formula	system	method	remark	result
In dangling bond (backed by two As and one O) with added Cl near the interface of HfO2 on In-terminated InAs(001)	0.2 Å into the InAs from interface 1, the upper cation-terminated (001) face of InAs against HfO2	DFT-r2SCAN	one site in one model; the site was built around H, so may be tight; a lower structure may be missing; the passivant also bonds to other atoms; not checked against measurements	energy change upon passivation, with atoms supplied by or released as Cl2 molecules and the Fermi energy at the center of the InAs bandgap (negative when exothermic) -1.54 eV; passivation reaction energy (negative if exothermic) from HCl, releasing 1/2 H2 (Fermi level at mid-gap of InAs) -0.57 eV
an O vacancy with added Cl near the interface of amorphous HfO2 on amorphous InGaZn4O7	0.2 Å into the amorphous HfO2 from interface 1	DFT-HSE06	one site in one model; the defect moves or rebonds away from this site; a lower structure may be missing; not checked against measurements	passivation reaction energy referenced to Cl2 molecules, with the Fermi level at mid-gap of amorphous InGaZn4O7 (negative = exothermic) 1.22 eV; ΔE of the reaction defect + HCl → passivated defect + 1/2 H2 at E_F = midgap of amorphous InGaZn4O7 (ΔE < 0 exothermic) 2.20 eV
oxygen vacancy with incorporated chlorine near the interface of amorphous SiO2 on amorphous InGaZnO4, model 2	5.7 Å into the amorphous SiO2 from interface 1	HISS	one site in one model; not checked against measurements	passivation reaction energy referenced to Cl2 molecules, with the Fermi level at mid-gap of amorphous InGaZnO4 (negative = exothermic) -1.42 eV; ΔE of the reaction defect + HCl → passivated defect + 1/2 H2 at E_F = midgap of amorphous InGaZnO4 (ΔE < 0 exothermic) -0.40 eV
extra Cl atom at the dangling bond of a C atom bound to three Si atoms near the interface of SiO2 on the (0001) and (000-1) faces of 4H-SiC	0.9 Å into the 4H-SiC from interface 2, the C face, (000-1), of 4H-SiC against SiO2	HISS	one site in one model; the site was built around H, so may be tight; a lower structure may be missing; not checked against measurements	ΔE_rxn of passivation by atom exchange with molecular Cl2 (< 0 if exothermic, mid-gap Fermi level in 4H-SiC) -1.04 eV; passivation reaction energy (negative if exothermic) from HCl, releasing 1/2 H2 (Fermi level at mid-gap of 4H-SiC) -0.02 eV
a Ge dangling bond (backed by two Ge and one O) with added Cl near the interface of SiO2 on Ge(001)	0.6 Å into the Ge from interface 1	DFT-r2SCAN	one site in one model; the site was built around H, so may be tight; a lower structure may be missing; not checked against measurements	reaction energy ΔE for passivation with a reservoir of Cl2 molecules (Fermi level in the middle of the germanium band gap, negative when exothermic) -1.23 eV; E(products) − E(reactants) for passivation by HCl yielding 1/2 H2, with ε_F at germanium midgap -0.26 eV
O vacancy with added Cl near the amorphous HfO2/amorphous In3GaZn2O8 interface	0.5 Å into the amorphous In3GaZn2O8 from interface 1	DFT-r2SCAN	one site in one model; a lower structure may be missing; not checked against measurements	passivation reaction energy referenced to Cl2 molecules, with the Fermi level at mid-gap of amorphous In3GaZn2O8 (negative = exothermic) -1.78 eV; ΔE of the reaction defect + HCl → passivated defect + 1/2 H2 at E_F = midgap of amorphous In3GaZn2O8 (ΔE < 0 exothermic) -0.81 eV
O vacancy with added Cl near the amorphous Al2O3/amorphous InGaZnO4 interface	0.6 Å into the amorphous Al2O3 from interface 1	DFT-r2SCAN	one site in one model; a lower structure may be missing; not checked against measurements	passivation reaction energy referenced to Cl2 molecules, with the Fermi level at mid-gap of amorphous InGaZnO4 (negative = exothermic) 0.13 eV; ΔE of the reaction defect + HCl → passivated defect + 1/2 H2 at E_F = midgap of amorphous InGaZnO4 (ΔE < 0 exothermic) 1.10 eV
O vacancy–Cl complex near the amorphous Al2O3/bixbyite In2O3(001) interface	5.2 Å into the amorphous Al2O3 from interface 1	HISS	one site in one model; a nearby site is lower; a lower state of another sort isn't counted; a lower structure may be missing; not checked against measurements	ΔE_r (exothermic if negative) for passivation with Cl2 molecules as the atom source or sink, at ε_F = midgap of In2O3 (bixbyite) -1.14 eV; passivation reaction energy (negative if exothermic) from HCl, releasing 1/2 H2 (Fermi level at mid-gap of bixbyite In2O3) -0.12 eV
Si dangling bond (backed by two Ge and one Si) with added Cl near the interface of HfO2/SiO2 on Si0.75Ge0.25(001) strained to Si	0.6 Å into the Si0.75Ge0.25 from interface 4, the lower (001) face of Si0.75Ge0.25 against SiO2	DFT-HSE06	one site in one model; the site was built around H, so may be tight; a lower structure may be missing; not checked against measurements	energy change upon passivation, with atoms supplied by or released as Cl2 molecules and the Fermi energy at the center of the Si0.75Ge0.25 bandgap (negative when exothermic) -1.73 eV; passivation reaction energy (negative if exothermic) from HCl, releasing 1/2 H2 (Fermi level at mid-gap of Si0.75Ge0.25) -0.75 eV
near-interface Si dangling bond (Ge, O and Si back bonds) with extra Cl in HfO2/SiO2/Si0.5Ge0.5(001) (Si0.5Ge0.5 strained to Si)	0.6 Å into the Si0.5Ge0.5 from interface 1, the upper (001) face of Si0.5Ge0.5 against SiO2	DFT-r2SCAN	one site in one model; the site was built around H, so may be tight; a lower structure may be missing; not checked against measurements	energy change upon passivation, with atoms supplied by or released as Cl2 molecules and the Fermi energy at the center of the Si0.5Ge0.5 bandgap (negative when exothermic) -2.68 eV; passivation reaction energy (negative if exothermic) from HCl, releasing 1/2 H2 (Fermi level at mid-gap of Si0.5Ge0.5) -1.71 eV
a Si dangling bond (backed by two N and one O) with added Cl near the interface of SiO2 on Si3N4	0.7 Å into the amorphous Si3N4 from interface 2	DFT-r2SCAN	one site in one model; the site was built around H, so may be tight; a lower structure may be missing; not checked against measurements	passivation reaction energy referenced to Cl2 molecules, with the Fermi level at mid-gap of amorphous Si3N4 (negative = exothermic) -2.88 eV; ΔE of the reaction defect + HCl → passivated defect + 1/2 H2 at E_F = midgap of amorphous Si3N4 (ΔE < 0 exothermic) -1.91 eV
Ga dangling bond (backed by three N) with added Cl near the interface of SiO2 on the polar faces of GaN	0.7 Å into the GaN from interface 1, the Ga face, (0001), of GaN against SiO2	HISS	one site in one model; the site was built around H, so may be tight; a lower structure may be missing; the passivant also bonds to other atoms; not checked against measurements	energy change upon passivation, with atoms supplied by or released as Cl2 molecules and the Fermi energy at the center of the GaN bandgap (negative when exothermic) -1.07 eV; passivation reaction energy (negative if exothermic) from HCl, releasing 1/2 H2 (Fermi level at mid-gap of GaN) -0.05 eV